DFT results

cubic magnesium manganese oxide (Mg3MnO4) (Pm-3m, #221), (001)-plane biaxial strain: -2% by rigid-ion Morse (force field) => energy relative to the unstrained structure 8.248 meV atom⁻¹, avg. in-plane stress (+ = tension) -7.028 GPa
gray arsenic, -1.2% axial strain in the [1-100] direction by DFT-LDA => energy relative to the unstrained structure 0.994 meV atom⁻¹, uniaxial stress (+ tensile, − compressive) -1.239 GPa
rhombohedral yttrium scandium indium nitride (YScIn2N4) (R-3m, #166), -4.5% axial strain in the [11-20] direction by MACE-MPA-0 (machine-learned potential) => energy relative to the unstrained structure 21.21 meV atom⁻¹, uniaxial stress (+ tensile, − compressive) -12.14 GPa
orthorhombic intermetallic Fe2Co3Ni3 (Pmc2_1, #26), strained +5.4% in shear between [001] and [010] by EAM (force field) => energy relative to the unstrained structure 2.498 meV atom⁻¹, tangential stress 1.354 GPa
zinc-blende copper(I) chloride (F-43m, #216), +2% axial strain in the [001] direction by MACE-MPA-0 (machine-learned potential) => energy relative to the unstrained structure 0.416 meV atom⁻¹, uniaxial stress (+ tensile, − compressive) 0.341 GPa
trigonal gallium indium nitride (Ga2InN3) (P-3m1, #164), -2% axial strain in the [11-20] direction by GFN1-xTB (tight binding) => energy relative to the unstrained structure 2.467 meV atom⁻¹, uniaxial stress (+ tensile, − compressive) -3.363 GPa
BaSrTi2O6 (Pmm2), -1% biaxial strain in the (100) plane by DFT (PBEsol) (remark: doubtful: the cell's symmetry or starting geometry may have kept it from a lower structure) => energy relative to the unstrained structure 2.431 meV atom⁻¹, avg. in-plane stress (+ = tension) -2.989 GPa
orthorhombic intermetallic NbW3Mo2 (Amm2, #38), +2.25% axial strain in the [010] direction by DFT (r2SCAN) => energy relative to the unstrained structure 8.295 meV atom⁻¹, uniaxial stress (+ tensile, − compressive) 7.284 GPa
rhombohedral BaCeO2F2 (R3m, #160), (10-10)-plane biaxial strain: +1% by DFT (PBE) => energy relative to the unstrained structure 0.794 meV atom⁻¹, avg. in-plane stress (+ = tension) 0.937 GPa
orthorhombic barium bismuth tantalum oxide (Ba2BiTaO6) (Pmm2, #25), (001)-plane biaxial strain: +3% by DFT (PBE) => energy relative to the unstrained structure 7.058 meV atom⁻¹, avg. in-plane stress (+ = tension) 2.007 GPa
cubic perovskite CsCdF3 (Pm-3m), -1.6% biaxial strain in the (001) plane by PET-OMAD-S+D3(BJ) (machine-learned potential) => energy relative to the unstrained structure 3.947 meV atom⁻¹, avg. in-plane stress (+ = tension) -2.349 GPa
Cd8SSe4Te3 (P3m1), +0.5% biaxial strain in the (0001) plane by PET-OMAD-S (machine-learned potential) => energy relative to the unstrained structure 0.356 meV atom⁻¹, avg. in-plane stress (+ = tension) 0.381 GPa
Sc2InGaSe6 (R3), +1% biaxial strain in the (0001) plane by SevenNet-0 (machine-learned potential) => energy relative to the unstrained structure 1.360 meV atom⁻¹, avg. in-plane stress (+ = tension) 0.888 GPa
monoclinic ordered Hf0.25Ti0.75O2 (Cm, #8), (100)-plane biaxial strain: -1% by PW91 => energy relative to the unstrained structure 2.066 meV atom⁻¹, avg. in-plane stress (+ = tension) -2.596 GPa
rock-salt PbTe (Fm-3m), +1% biaxial strain in the (001) plane by GFN1-xTB (tight binding) => energy relative to the unstrained structure 5.646 meV atom⁻¹, avg. in-plane stress (+ = tension) 2.892 GPa
FeB2 (P6/mmm), +1.2% uniaxial strain along [0001] by CHGNet 0.3.0 (machine-learned potential) => energy relative to the unstrained structure 0.577 meV atom⁻¹, uniaxial stress (+ tensile, − compressive) 1.044 GPa
hexagonal aluminum diboride (P6/mmm, #191), (0001)-plane biaxial strain: -1.5% by MACE-MPA-0 (machine-learned potential) => energy relative to the unstrained structure 6.297 meV atom⁻¹, avg. in-plane stress (+ = tension) -8.321 GPa
orthorhombic InGa3P3Sb (Pmm2, #25), +1.2% axial strain in the [100] direction by PET-OMat-S (machine-learned potential) => energy relative to the unstrained structure 0.684 meV atom⁻¹, uniaxial stress (+ tensile, − compressive) 0.781 GPa
wurtzite InN (P63mc), -2.4% biaxial strain in the (11-20) plane by DFT (PBEsol) => energy relative to the unstrained structure 12.03 meV atom⁻¹, avg. in-plane stress (+ = tension) -4.971 GPa
monoclinic HfO2 (P21/c), +1.5% uniaxial strain along [010] by PET-OMAD-S (machine-learned potential) => energy relative to the unstrained structure 1.909 meV atom⁻¹, uniaxial stress (+ tensile, − compressive) 3.764 GPa
monoclinic zirconium tin sulfide (ZrSn3S8) (C2/m, #12), ε = +1% along [010], all other strain components zero by PBE+D3(BJ) => energy relative to the unstrained structure 0.879 meV atom⁻¹, uniaxial stress (+ tensile, − compressive) 1.300 GPa
RuCo3 (R-3m), -1% biaxial strain in the (0001) plane by SevenNet-l3i5 (machine-learned potential) => energy relative to the unstrained structure 3.335 meV atom⁻¹, avg. in-plane stress (+ = tension) -4.612 GPa
WMoSe4, sheet, -1.2% biaxial strain in its plane by DFT (PBEsol) => energy relative to the unstrained structure 4.540 meV atom⁻¹, average in-plane stress σ2D (+ tensile, − compressive) -1.869 N/m
tetragonal lanthanum palladium arsenide (LaPd2As2) (I4/mmm, #139), (001)-plane biaxial strain: -2% by PET-OMAD-S (machine-learned potential) => energy relative to the unstrained structure 5.606 meV atom⁻¹, avg. in-plane stress (+ = tension) -2.392 GPa